Q: What does ωB97X-D3(BJ) give for gaseous LaH(NMe2)2⁺ (doublet, cation of: bis(dimethylamido)hydridolanthanum)?
A: The La(center)–H(ligand) distance is 2.094 Å, the shortest distance from the central lanthanum atom to a ligand nitrogen atom is 2.194 Å, the longest center-to-ligand La–N distance is 2.516 Å, the smallest ∠(H–La–N) is 103 °, the largest angle subtended at La by H and N is 113 ° and the N–La–N angle is 86 °.